{"formula": "YMn₆Sn₆ (Y166)", "sg": "P6/mmm, #191", "xc": "r2SCAN", "ρλ along the worst axis [×10⁻¹⁶ Ω m²]": 25.2, "current spin polarisation P [%]": 43}
{"formula": "Y4Ge2C", "sg": "Cmce", "xc": "r2SCAN", "ρλ along the worst axis [×10⁻¹⁶ Ω m²]": 434}
{"formula": "NiNb₂Ge₂", "sg": "C2/m, #12", "xc": "r2SCAN", "ρλ along the worst axis [×10⁻¹⁶ Ω m²]": 44.9}
{"formula": "HfNiPdZn", "sg": "I-4m2", "xc": "r2SCAN", "ρλ along the worst axis [×10⁻¹⁶ Ω m²]": 40.2}
{"formula": "Ru₃Mo", "sg": "Imm2, #44", "xc": "r2SCAN", "ρλ along the worst axis [×10⁻¹⁶ Ω m²]": 7.45}
{"formula": "ordered Sr₁.₅Ca₀.₅Cu", "sg": "C2/m, #12", "xc": "r2SCAN", "ρλ along the worst axis [×10⁻¹⁶ Ω m²]": 30.7, "current spin polarisation P [%]": -1}
{"formula": "Ni8Si", "sg": "I4/mmm", "xc": "r2SCAN", "ρλ along the worst axis [×10⁻¹⁶ Ω m²]": 7.86, "current spin polarisation P [%]": 38}
{"formula": "Ga₂V₃NbC₂", "sg": "P3m1, #156", "xc": "r2SCAN", "ρλ along the worst axis [×10⁻¹⁶ Ω m²]": 24.3}